DFT results

α-quartz SiO2 (P3221), interstitial B, charge +2, spin 1/2, about C1 symmetry, nucleus: O with 1 B at 1.48 Å and 2 Si at 1.77 to 1.79 Å, 1.48 Å from the atom with the most spin | HSE06 (remark: this charge is never the stable one) | p contribution to the site's PAW-sphere spin magnetisation 0.010 electrons
m-hafnium oxide, Fe in an interstitial position (Fe_i), charge -1, spin 1/2, about C1 symmetry, nucleus: O with 1 Fe at 2.02 Å and 3 Hf at 2.11 to 2.15 Å, 2.02 Å from the atom with the most spin | HSE06 | p contribution to the site's PAW-sphere spin magnetisation 0.013 electrons